Computed values

| compound | case | method | remark | maximum displacement d_max of any atom in the sheet [Å] | total magnetic moment [μ_B] | m_opp,max within the PAW sphere [μ_B] | largest site-projected magnetic moment, absolute value within its PAW sphere [μ_B] |
|---|---|---|---|---|---|---|---|
| one CH4 molecule on free-standing graphene with a six-atom hole (one ring) | dissociated and chemisorbed | r2SCAN+rVV10 | one such state, which may not be the lowest | 0.22 | 0.00 | 0.55 | 0.55 |